Compound & Symmetry & System & Functional & Result \\
\hline
BaMoSbO6 & P312 & - & HSE06 & optical dielectric constant 3.78; optical refractive index 1.95; birefringence δ 0.292; sub-bandgap reflectance 0.103; electronic polarizability α$_e$ 16.2 Å³ per formula unit \\
PtSn$_4$ & Ccce, No. 68 & - & r2SCAN & r.m.s. amplitude of vibration of platinum parallel to the a axis at 298 K 0.082 Å; root mean square displacement (RMSD) of Pt along the crystallographic b axis at 298 K 0.094 Å; r.m.s. amplitude of thermal vibration of Pt along the c-axis at T = 298 K 0.082 Å; r.m.s. amplitude of vibration of tin parallel to the a axis at 298 K 0.097 Å; root mean square displacement (RMSD) of Sn along the crystallographic b axis at 298 K 0.100 Å; r.m.s. amplitude of thermal vibration of Sn along the c-axis at T = 298 K 0.098 Å \\
YNiP & P6$_3$/mmc, No. 194 & - & r2SCAN & average on-site force constant of Y 112 N/m; average on-site force constant of Ni 134 N/m; average on-site force constant of P 167 N/m \\
Sr2GaTaO6 & C2/m & at 300 K & r2SCAN & median mean free path (MFP) of heat-conducting phonons 3.9 nm; median heat-carrier speed 2.9 km/s; median phonon scattering time for heat-carrying modes 1.8 ps \\
LaRhIn & P$\bar{6}$2m, No. 189 & - & r2SCAN & plasma energy ħω_p along a 2.9 eV; c-axis plasma frequency 3.9 eV \\
Co$_5$Ga$_3$ & Cmmm, No. 65 & - & r2SCAN & percent a-axis strain at 1% volumetric strain 0.34; relative change in lattice constant b (%) for a volume expansion of 1% 0.34; Δc/c (%) per 1% ΔV/V 0.32 \\
PtSnSe & Pca21 & electrons & HSE06 with spin–orbit coupling & thermopower at 300 K for a doping level of 1e+18 cm⁻³ -362 μV/K; thermopower at 300 K for a doping level of 1e+19 cm⁻³ -189 μV/K; thermopower at 300 K for a doping level of 1e+20 cm⁻³ -85 μV/K; thermopower at 300 K for a doping level of 1e+21 cm⁻³ -32 μV/K \\
Zr$_5$Ge$_3$ & P6$_3$/mcm, No. 193 & - & r2SCAN & rms atomic displacement of zirconium per Cartesian direction at 298 K 0.066 Å; rms atomic displacement of germanium per Cartesian direction at 298 K 0.069 Å \\